Q: What does optB86b-vdW give for an antiparallel bilayer of CdI2-type ZnBr2 on SnSe2 sliding from AbC AcB to AbC BaC stacking (stacking listed bottom to top, anions in uppercase, layers strained to a common in-plane lattice constant) (remark: not checked against measurements; sensitive to the choice of valence shells)?
A: The binding energy between the layers in the AbC AcB stacking is 17.81 meV/Å², the sliding barrier out of AbC AcB stacking is 14.99 meV per unit cell, the sliding barrier per area out of AbC AcB stacking is 1.205 meV/Å², the sliding barrier out of AbC BaC stacking is 12.64 meV per unit cell and the peak shear stress τ_max, sliding from the AbC AcB stacking is 268 MPa.